Calculated properties

rev-vdW-DF2 predicts that a cluster of 4 Pd atoms on a single layer of 1T-HfS2 (lowest-lying isomer found, unreacted with the support) (remark: the same calculation in r2SCAN+rVV10 missed its lab check; rests on an intact structure that is metastable against reacting with the surface) has a reaction energy for dissociation into adsorbed fragments of 2 and 2 atoms of 0.07 eV.